Computed values

According to optB86b-vdW, CdY2Ag [P4/mmm] (+2.4% biaxial strain in the (001) plane, other dimensions held) has a calculated band gap of 0.00 eV.